Calculated properties

| Compound | Space group | Case | Theory | Result |
|---|---|---|---|---|
| C$_4$H$_4$GaI$_3$N$_2$ | P$\bar{1}$ | at p = 6 GPa | HSE06+D3(BJ) | calculated band gap E$_g$ 2.88 eV |
| Ti$_5$Co$_4$Ag | P4/mmm | ε_[110] = +1%, uniaxial | DFT-PBEsol | unit-cell parameter a 2.906 Å; cell parameter along the c axis 15.93 Å; density 7.199 g/cm3; mean NN distance 2.554 Å; minimum first-shell coordination distance d$_{min}$ of Ag 2.866 Å; maximum first-shell Ag–neighbour separation r$_{max}$ 2.906 Å |